DFT results

* Au8 Mg3 Pd1 (No. 115): revPBE electronic density of states near the Fermi level (within about 0.4 eV) 0.299 states/eV per atom
* FeNiO2 (C2/m), +1% uniaxial strain along [010]: PBEsol (remark: doubtful: the average over energy may be far from the value at the Fermi level itself, and can even change the other way) electronic density of states near the Fermi level (within about 0.4 eV) 0.749 states/eV per atom